DFT results

CdGeI (P-3m1) / DD-r2SCANH with spin-orbit coupling / excess of the smallest direct bandgap over the fundamental bandgap at the DD-r2SCANH level 0.00 eV
U2W3Si4 (P21/c), (010) surface / r²SCAN / work function φ 3.15 eV